| Crystal | System | Theory | Remark | Result |
|---|---|---|---|---|
| methylated amorphous SiO2 with 2.8 Si-CH3/nm² and 1.4 OH/nm² (model of SiOCH) | reaction O-H* + hexyne → O-(hexyne·H)* (hexyne = 3-hexyne), 1.45 nm² cell | r²SCAN+rVV10 | one patch of a glass that a learned potential made; the slab may have a lower form | Bader atomic charge of the O atom taking part in the reaction, at the transition state -1.51 e; Bader atomic charge of the H atom taking part in the reaction, at the transition state 0.37 e |
| amorphous Al2O3 surface with an OH density of 7.2 nm⁻² | reaction Mo(CO)6 → Mo(CO)5* + CO at a full inhibitor layer of hexafluoroacetylacetone (enol) (bound by Hhfac + OH* → C5HO2F6* + H2O; 2.7 per nm²), less one molecule per cell,, 1.11 nm² cell | r²SCAN+rVV10 | an unconfirmed saddle; one patch of a glass that a learned potential made; the slab has a lower form | Bader atomic charge of the O atom taking part in the reaction, at the transition state -1.43 e; Bader atomic charge of the Mo atom taking part in the reaction, at the transition state 1.46 e; Bader atomic charge of the C atom taking part in the reaction, at the transition state 1.14 e |